DFT results

Within MS0, Fe6MnCo2 in R-3 (remark: doubtful: it includes the strain energy of another functional's geometry) is found to have an energy of mixing from Fe2Co and Fe2Mn in the P-3m1 structure of 8.837 meV/atom.